{"compound": "an interstitial N2 molecule in amorphous In-Ga-Zn oxide (In:Ga:Zn = 2:1:3)", "system": "mean over sites beside voids, Fermi level at the conduction band minimum, against N2 gas", "method": "HSE06 (relaxed in HSE06)", "remark": "a learned potential made the glass; not checked against measurements; without dispersion", "formation energy (charge 0) [eV]": 1.81}